Simulation summary

When InWO₄ in Pnma, #62 (element: In) is calculated with DFT (r2SCAN), the avg. screening shift (In 3d5/2) is 1.96 eV.